Simulation summary

DFT (r2SCAN) predicts that the (10-10) surface of Sc6MnAs2 in P-62m (6.2 Å film) has a work function of 3.0 eV.
DFT (r2SCAN) predicts that Ni₈Pt(100) surface in I4/mmm, tetragonal (11.2 Å film) has a work function of 4.3 eV.